Calculated properties

Within LAK on r2SCAN geometries, an In atom (bonded to 5 O; to 6 O without the defect; 2.69 Å from the defect) at an O vacancy holding one H (charge +1; as H on metal; the missing O was bonded to 3 In and 1 Zn; nearest metals Zn at 2.0 Å, In at 2.1 Å, In at 2.2 Å, In at 2.7 Å and Zn at 2.8 Å) in non-crystalline In-Zn oxide of metal composition In:Zn = 1:3 (remark: such values missed their lab check, which had only other elements; a learned potential made the glass) is found to have a ¹¹⁵In NMR quadrupolar coupling parameter C_Q of 159 MHz.
Within harmonic transition-state theory on optB88-vdW//rev-vdW-DF2, the reaction CH3CH(CH3)NCHCHNC(CH3)CH3* → CH3CH(CH3)NCHCHNC(CH2)CH3* + H* on Al/Co-terminated CoAl(110) (remark: the same calculation in rev-vdW-DF2 missed its lab check on barriers; the program warned about an electronic state) is found to have a log10 kf(200 °C) in s⁻¹ of 7.0, a log10 kf(300 °C) in s⁻¹ of 8.2, a log10 kf(400 °C) in s⁻¹ of 9.0 and a log10 of the site-normalized backward rate constant in s⁻¹ at unit coverages, 300 °C of 1.6.